Zn4S3O (space group Cm, monoclinic) was studied in PBEsol, where its energy of formation equals -0.90 eV per atom.
Within PBE, the lead tin selenide Pb6SnSe7 (space group I4/mmm, tetragonal) is found to have an energy of formation of -0.55 eV per atom.
Within MACE-MPA-0 (machine-learned potential), the lithium gold oxide LiAuO (space group Fddd, orthorhombic) is found to have an energy of formation of -1.00 eV per atom.
the copper indium aluminum oxide Cu2InAlO4 (space group P-3m1, trigonal) was studied in PBEsol, where its energy of formation equals -1.52 eV per atom.
GeSi2C2 (space group R3m, rhombohedral) was studied in LDA, where its energy of formation equals 0.64 eV per atom.
Cu2FeSiTe4 (space group Fmm2, orthorhombic) was studied in PBEsol, where its energy of formation equals 0.02 eV per atom.
the lead hafnium tantalum oxide Pb2HfTaO6 (space group P4/mmm, tetragonal) was studied in LDA, where its energy of formation equals -2.64 eV per atom.
Al2NP (space group P-6m2, hexagonal) was studied in PBE+D3(BJ), where its energy of formation equals 0.19 eV per atom.
Sn3GeO8 (space group P2/m) was studied in PBE, where its energy of formation equals -1.57 eV per atom.
Within SevenNet-0 (machine-learned potential), the calcium bismuth tantalum oxide Ca2BiTaO6 (space group P4/mmm, tetragonal) is found to have an energy of formation of -2.19 eV per atom.
the titanium platinum palladium silicide Ti4Pt3PdSi8 (space group Pm, monoclinic) was studied in optB88-vdW (remark: doubtful: it includes the strain energy of another functional's geometry), where its energy of formation equals -0.43 eV per atom.
Au2PbCO (space group Amm2) was studied in PBE+D3(BJ) (remark: doubtful: it includes the strain energy of another functional's geometry), where its energy of formation equals 0.50 eV per atom.
Within PBE, the cesium thallium fluoride Cs4TlF5 (space group C2/m, monoclinic) is found to have an energy of formation of -2.43 eV per atom.
Within TPSS, the Ni-Cu-Al compound NiCu3Al4 (space group Pmmm, orthorhombic) (remark: doubtful: it includes the strain energy of another functional's geometry) is found to have an energy of formation of -0.30 eV per atom.
Within MACE-MPA-0+D3(BJ) (machine-learned potential), Ba2BiTaO6 (space group C2/m) is found to have an energy of formation of -2.77 eV per atom.
Within PBE, Sr2ScSbO6 (space group I4/m, tetragonal) is found to have an energy of formation of -2.70 eV per atom.
Cu2ScAlO4 (space group P-3m1) was studied in PBE, where its energy of formation equals -2.16 eV per atom.
the Fe-Ir-Ni compound Fe2IrNi2 (space group R-3m, rhombohedral) was studied in MACE-MPA-0 (machine-learned potential) (remark: not the ground state), where its energy of formation equals 0.06 eV per atom.
HfZrGeSnO8 (space group I-4) was studied in RPBE, where its energy of formation equals -2.33 eV per atom.
Within r2SCAN, Cd3Zn3S5Se (space group P3m1, trigonal) (remark: doubtful: it includes the strain energy of another functional's geometry) is found to have an energy of formation of -0.84 eV per atom.
Ga4SeS3 (space group Pm, monoclinic) was studied in PBEsol, where its energy of formation equals -0.56 eV per atom.
the ruthenium nickel germanide RuNiGe (space group P63/mmc, hexagonal) was studied in PBE (remark: doubtful: it includes the strain energy of another functional's geometry), where its energy of formation equals -0.08 eV per atom.
NiAs-type TiAs (space group P63/mmc) was studied in r2SCAN (remark: doubtful: it includes the strain energy of another functional's geometry), where its energy of formation equals -1.07 eV per atom.
Within r2SCAN, the Al-Cu compound AlCu (space group R-3m, rhombohedral) is found to have an energy of formation of -0.12 eV per atom. As measured, AlCu (η2, C2/m) has a formation enthalpy of -39.9 kJ/mol.
the lead tin cadmium selenide PbSnCdSe3 (space group I4mm, tetragonal) was studied in RPBE (remark: doubtful: it includes the strain energy of another functional's geometry), where its energy of formation equals -0.45 eV per atom.
Within SevenNet-0 (machine-learned potential), the magnesium zinc sulfide Mg6ZnS7 (space group R-3m, rhombohedral) is found to have an energy of formation of -1.29 eV per atom.
Within PET-OMat-S (machine-learned potential), the hafnium ruthenium nickel silicide HfRuNiSi2 (space group I-4m2, tetragonal) is found to have an energy of formation of -0.72 eV per atom.
Within PET-OMAD-S (machine-learned potential), C15 ZrV2 (space group Fd-3m) is found to have an energy of formation of 0.05 eV per atom.
the barium strontium hafnium oxide BaSrHf2O6 (space group Fm-3m, cubic) was studied in PBEsol (remark: doubtful: it includes the strain energy of another functional's geometry), where its energy of formation equals -3.47 eV per atom.
the zirconium niobium titanium silicide ZrNb2TiSi4 (space group Pmm2, orthorhombic) was studied in PBEsol (remark: doubtful: it includes the strain energy of another functional's geometry), where its energy of formation equals -0.49 eV per atom.
Within LDA, PdAu5Al6 (space group C2/m) (remark: doubtful: it includes the strain energy of another functional's geometry) is found to have an energy of formation of -0.45 eV per atom.
Within PET-MAD-S 1.6 (machine-learned potential), Y3ScIn4Ga4N12 (space group P3m1, trigonal) is found to have an energy of formation of -0.67 eV per atom.